Crystal & Space group & System & Method & Result \\
\hline
TaNbCo4 & P-6m2 & - & r²SCAN & D(E) averaged from about 0.4 eV below to about 0.4 eV above E$_F$ 1.315 states/eV per atom; spin polarization around the Fermi energy -13.39 %; largest on-site spin moment 1.379 μB \\
TaAu$_3$Se$_3$S & R3m, #160 & - & GGA-PBE & orientationally averaged effective hole mass (harmonic average) 0.461 m_e; G$_{Hill}$ 16.31 GPa; Hill Young's modulus E$_H$ 41.66 GPa; elastic stiffness coefficient c$_{11}$ 51.14 GPa; elastic stiffness coefficient c$_{12}$ 18.93 GPa \\
AlInMgO$_4$ & R3m, #160 & -1% uniaxial deformation along [1$\bar{1}$00] & GGA-PBE & strain energy 0.598 meV/atom; applied uniaxial stress (σ > 0 for tension) -1.647 GPa \\
HfAl$_2$MgO$_6$ & P4/mmm, #123 & - & MACE-MPA-0 (machine-learned potential) & mean atomic volume 9.7 Å^3/atom \\
PdAuSn6Bi2 & C2 & - & MACE-MPA-0 (machine-learned potential) & G$_{Hill}$ 9.63 GPa; Hill Young's modulus E$_H$ 27.08 GPa; VRH Poisson's ratio 0.407; polycrystalline longitudinal sound velocity 2.615 km s⁻¹; transverse elastic wave velocity in the polycrystal 1.037 km s⁻¹; θ$_D$^el 117.2 K \\
GaAlO$_3$ & R$\bar{3}$, #148 & under biaxial strain of -1.5% in the (0001) plane & LDA & orientationally averaged effective hole mass (harmonic average) 1.520 m_e \\
ordered Ge$_{0.5}$Si$_{0.5}$O$_2$ & Cc, #9 & under biaxial strain of -1.6% in the (001) plane & GGA-PBE & effective mass of electrons 0.55 m_e \\
Al3PAsSb & Imm2 & - & GGA-PBEsol & calculated E$_g$^dir 1.094 eV \\